Computed values

HSE06 gives Zn4TeSSe2 in Pm (Pm order with 46% unlike pairs) (remark: doubtful: it includes the strain energy of another functional's geometry) an E − E(Pm order, 62% unlike pairs) of -4.312 meV per atom.
PBEsol predicts that Al₃SiCP₂N in P1 has an E − E(Pm order, 62% unlike pairs) of 118.5 meV per atom.
SevenNet-0 (machine-learned potential) predicts that Cd₂HgZnS₄ in Pm (Pm chemical order, 46% hetero-pairs) has an E − E(Pm order, 62% unlike pairs) of 0.295 meV per atom.